Task: estimate the LDA result for tetragonal Li3TaSe4 [No. 121].
Answer: lowest Γ-point phonon frequency excluding acoustic modes (imaginary reported as negative) 41.40 cm^-1